We ran transition-state theory on ωB97M-V//r²SCAN+rVV10 on tricarbonyl(trimethylenemethane)ruthenium adsorbed on a full inhibitor layer of HCOOH (bound by HCOOH + OH* → CHO2* + H2O; 1.4 per nm²), less one molecule per cell, on methylated amorphous SiO2 with 2.8 × 10¹⁴ Si-CH3/cm² and 1.4 × 10¹⁴ OH/cm² (SiOCH model) (1.45 nm² cell, gas at 10 Pa) (remark: not checked against measurements; one patch of a glass that a learned potential made; the slab may have a lower form; with estimated vibrations) and found that its log10 of the equilibrium fractional coverage by the intact molecule at 250 °C, ignoring reactions is -9.0.